DFT results

- Ag₂CdSnSSe₃ (space group Cm, no. 8), Te_Se defect (site 2 of 2), site fraction 1/12: hybrid DFT (HSE06) substitution energy E_sub 0.4 eV